Calculated properties

crystal & case & method & remark & result \\
\hline
B-doped wurtzite AlN with B on 20.8% of cation sites & no applied stress, one SQS realization with cell contents Al₃₈B₁₀N₄₈ & r2SCAN+rVV10 & - & volume per cation site 18.70 Å³; c/a ratio 1.606; mean internal parameter u 0.3809 \\
splitting of chemisorbed SiCl₂ into adsorbed SiCl and a chlorine adatom on Si-terminated NiSi₂(111) & - & harmonic transition-state theory on rev-vdW-DF2 & this method missed its lab check on barriers & log10 of the forward rate constant in s⁻¹ (200 °C) 10.7; log10 of the forward rate constant in s⁻¹ (300 °C) 11.0; log10 of the forward rate constant in s⁻¹ (400 °C) 11.2; log10 of the backward rate constant in s⁻¹ (300 °C, per site at unit coverages) 8.7; log10 of the reaction probability per collision from the gas (300 °C) 0.0 \\